Simulation summary

Formula	System	Functional	Remark	A_iso(¹⁷O) [MHz]	Principal ¹⁷O HFCC (smallest in magnitude) [MHz]	Principal value of A(¹⁷O) with the second-largest magnitude [MHz]	Largest-magnitude ¹⁷O A-tensor principal component [MHz]
amorphous In-Ga-Zn oxide (In:Ga:Zn = 1:3:6)	O atom (neighbours Zn at 1.89 Å (which has 4 O), In at 2.03 Å (4 O), In at 2.06 Å (6 O); 3.86 Å from the defect) at an O vacancy (charge +1; the missing O was bonded to 1 In, 1 Ga and 1 Zn; nearest metals In at 2.1 Å, Ga at 2.2 Å, Zn at 2.4 Å, Zn at 3.2 Å and Ga at 3.2 Å)	r²SCAN	not checked against measurements; a learned potential made the glass; it may ionize in a larger cell; this form is never the stable one in HSE06	-34.3	-26.6	-26.7	-49.7